[RPBE] N diffusion along the coincidence interface of Cu(111) with N-terminated WC-type TaN(0001), lattices matched 4:3 by surface cells, in-plane rotation 30°, TaN lattice strained to fit by -0.6% and -0.6% (remark: the same calculation in r2SCAN missed its lab check; an idealized interface): interstitial N migration energy along [-101] = 0.91 eV, interstitial N migration energy along [1-21] = 0.91 eV
[RPBE] N diffusion along the coincidence interface of Mo(110) with bcc Ta(110), 9:8 coincidence cell, rotation angle 19.5°, Ta strained by 1.1% and 1.1% (remark: the same calculation in r2SCAN missed its lab check; an idealized interface; metastable, as the host can rebuild around the defect; the defect probably lies lower away from the interface; an atom of the conductor has entered the other material): interstitial N migration energy along [-111] = 1.33 eV, interstitial N migration energy along [1-12] = 1.36 eV
[PBEsol] N diffusion along the Σ19 (116)[1-10] symmetric tilt grain boundary in bcc Mo (remark: the same calculation in r2SCAN missed its lab check): interstitial N migration energy along [1-10] = 0.83 eV, interstitial N migration energy along [33-1] = 2.65 eV
[RPBE] N diffusion along the coincidence interface of Ir(111) with Al-terminated α-Al2O3(0001), matched at 3:1 surface cells, rotated by 30°, Al2O3 strained by -1.1% and -1.1% (remark: the same calculation in r2SCAN missed its lab check; an idealized interface; the cell's two interfaces act on each other across the thin layer): interstitial N migration energy along [-101] = 1.30 eV, interstitial N migration energy along [1-21] = 1.30 eV